DFT results

Within r2SCAN, against HSE06's band edges, Fe_Ge in MgCdGe₂P₄ (#82) is found to have a position of the defect's donor level below E_CBM of 1.74 eV, an energy of the defect's acceptor level (E_VBM = 0) of 0.55 eV and a depth of the defect's deepest level from the nearer band edge of 0.59 eV.
orthorhombic perovskite CaCrO₃ was studied in HSE, where its formation enthalpy equals -2.4 eV per atom.
an YMn₂GeC(110) slab (#63) was studied in r²SCAN, where its surface energy γ equals 1.9 J m⁻².
Within r²SCAN, a Gd₁₂Al₂₀O₄₇S(111̄) slab (#1) is found to have a surface energy γ of 1.5 J m⁻².
olivine-type CaMgGeO₄ was studied in r²SCAN, where its bulk modulus equals 105 GPa.
Within r²SCAN, a Mg₂Si₅N₈(111̄) slab (#9) (remark: may be polar) is found to have a surface energy γ of 2.4 J m⁻².
CrTiNbO₆ (#102) was studied in r2SCAN+U, where its formation enthalpy equals -2.9 eV per atom.
Experimentally, MgCl2 (R-3m) has a density of 2.316 g/cm³ (293 K) and a cohesive energy of 3.54 eV per atom (heats of formation). Within r2SCAN+rVV10, MgCl2 (Im-3m) is found to have a D_calc of 1.81 g/cm³, an energy relative to competing phases of 466 meV atom⁻¹ and an atomization energy per atom of 3.24 eV per atom.